Simulation summary

| Crystal | Symmetry | Theory | Remark | Energy of mixing from Ca and Li in the Fm-3m structure [meV/atom] |
|---|---|---|---|---|
| Ca<sub>3</sub>Li | Pm-3m | PET-OMAD-S (machine-learned potential) | doubtful: the cell and its end members may not have kept one structure | 56.17 |